missing arsenic atom with 2 added hydrogen atoms near the interface of Al2O3 with the cation-terminated In0.5Ga0.5As(001) substrate, 2.0 Å deep in In0.5Ga0.5As, from interface 1 at its cation-terminated top (001) face bordering Al2O3 by HSE06 (remark: one site in one model; one charge is only metastable; the passivant doesn't stay bonded at the defect; includes a wider rearrangement of the stack; its depth differs with its charge; this method missed its lab check) -> +5/+4 trap level above the In0.5Ga0.5As valence band edge -0.02 eV, +5/+3 trap level above the In0.5Ga0.5As valence band edge -0.52 eV, +4/+3 trap level above the In0.5Ga0.5As valence band edge -1.01 eV, +2/+1 trap level above the In0.5Ga0.5As valence band edge -0.05 eV